| Compound | Method | Valence offset (film less substrate) [eV] | Conduction offset (film less substrate) [eV] |
|---|---|---|---|
| AlInN2(100) [wurtzite (11-20)]/V2Se9(110) heterojunction | r²SCAN+rVV10 with HSE06 band edges | -1.35 | -0.368 |